r2SCAN+D3(BJ) run on AgZn2InS4 (space group I-42m) finished: E_f = -0.8 eV atom⁻¹
SCAN+rVV10 run on YAg4Al (space group F-43m) finished: E_f = -0.2 eV atom⁻¹
PET-OMAD-S (machine-learned potential) run on SnSi3O8 (space group P2/m) (remark: without LO-TO splitting) finished: highest optical phonon frequency at Γ = 919 cm-1
PET-OMat-S (machine-learned potential) run on Sc3AgIn2 (space group P4/mmm) finished: elastic constant C44 = 56.20 GPa, ν_VRH = 0.283, longitudinal wave speed cL in a polycrystal = 4.409 km s⁻¹, polycrystalline transverse sound velocity = 2.425 km s⁻¹, Debye characteristic temperature from elastic data = 287.7 K
PBEsol run on RbOsF6 (space group R-3) finished: volume = 17 Å3/atom
optB88-vdW run on yttrium orthoniobate (YNbO4) (space group I41/amd), +4.5% shear, axes [100] and [001] finished: strain energy per atom = 2.590 meV per atom, σ_shear = 1.223 GPa
r2SCAN run on La3AsS2 (space group Immm) finished: volume = 27 Å3/atom
r2SCAN run on Ga4PAsSb2 (space group I-4), with the lattice vectors of In4PAsSb2 finished: average nearest-neighbor distance ⟨dNN⟩ = 2.648 angstrom, average Ga-site bond length (4 nearest neighbors) = 2.721 angstrom
r2SCAN run on BaSr3Hf4O12 (space group P4/mmm), with the lattice vectors of BaSr3Ti4O12 finished: frequency of the lowest Γ-point optical mode (negative values denote imaginary frequencies) = -35.75 cm-1, direction-averaged optical dielectric constant = 4.220, orientationally averaged refractive index in the long-wavelength limit = 2.054, birefringence (ne − no) = -0.001
PET-OMat-S (machine-learned potential) run on Ca4SbAs (space group P4/mmm) (remark: without LO-TO splitting) finished: highest optical phonon frequency at Γ = 202 cm-1
r2SCAN run on CaMn2Sb2 (space group P21/m) (remark: doubtful: it relaxed to a cell whose proportions differ from the given one's by over 8%) finished: magnetic moment per atom = 1.7 μB per atom
evGW@r2SCAN run on Sr2OTe (space group P4/nmm), on the lattice of Ba2OTe finished: calculated lowest direct bandgap = 3.780 eV
HSE06 run on Fe2Co3Sn (space group P-3m1) finished: density of electronic states g(E) within roughly 0.2 eV on either side of the Fermi level = 0.147 states/eV per atom, spin polarization near the Fermi level = 57.50 %, Hill-averaged shear modulus GH = 96.25 GPa, Young's modulus (Voigt–Reuss–Hill average) = 241.1 GPa, elastic constant C11 = 311.2 GPa, elastic constant C12 = 96.22 GPa
r2SCAN run on NiPd2Zn (space group Fm-3m) finished: calculated E_gap = 0.0 eV
PET-OMat-S (machine-learned potential) run on ditantalum pentoxide (Ta2O5) (space group Cmmm), +5.4% shear, axes [100] and [010] finished: strain energy per atom = 1.999 meV per atom, σ_shear = 0.843 GPa
PBEsol run on HfTi3Zn2 (space group P-3m1), with the lattice vectors of HfTi3Al2 finished: average nearest-neighbor distance ⟨dNN⟩ = 2.695 angstrom, average Zn-site bond length (11 nearest neighbors) = 2.860 angstrom
PBEsol run on Mg3AlGaSe6 (space group R3m) finished: bulk modulus B = 52 GPa
PBEsol run on AlGaAsSb (space group R3m) finished: Hill-averaged shear modulus GH = 32.49 GPa, Young's modulus (Voigt–Reuss–Hill average) = 82.14 GPa, elastic constant C11 = 103.5 GPa, elastic constant C12 = 35.62 GPa, elastic constant C13 = 31.34 GPa, elastic constant C33 = 119.4 GPa
PET-OMAD-S (machine-learned potential) run on CsYSnCl6 (space group P312), -0.75% biaxial strain in the (0001) plane finished: strain energy per atom = 0.342 meV per atom, average in-plane stress (tensile positive) = -0.190 GPa
GFN1-xTB (tight binding) run on B3NP2 (space group Imm2) finished: longitudinal wave speed cL in a polycrystal = 11.87 km s⁻¹, polycrystalline transverse sound velocity = 7.413 km s⁻¹, Debye characteristic temperature from elastic data = 1139 K
r2SCAN run on lutetium disilicate (Lu2Si2O7) (space group Fd-3m) (remark: without LO-TO splitting) finished: highest optical phonon frequency at Γ = 808 cm-1
rVV10 run on MgNbVO2F8 (space group Cm), [100] axis strained uniaxially by +1.2% finished: frequency of the lowest Γ-point optical mode (negative values denote imaginary frequencies) = 42.79 cm-1
PBEsol+SOC run on CdCuOS (space group P4/nmm) finished: calculated E_gap = 0.0 eV
PBEsol run on TiMo2 (space group Cmmm) finished: Debye characteristic temperature from elastic data = 332.9 K